Simulation summary

We ran HISS on the (100) facet of cesium antimonide Cs₂Sb (space group Pnma) (16.0 Å film) and found that its computed lowest direct band-gap energy E_dir is 0.359 eV.
When a neutral Rb interstitial (Rbᵢ) in RbTlClBr (space group P4/mmm) (32-atom cell) is calculated with MS0, the net spin magnetic moment per cell is 0.994 μB and the maximum atom-resolved spin moment is 0.079 μB.